First-principles data

r²SCAN run on Ba3Sr2Au3 (space group Cm) finished: enthalpy of formation = -0.6 eV atom⁻¹
HSE run on ZnRhF6 (space group R-3) finished: calculated band gap = 2.2 eV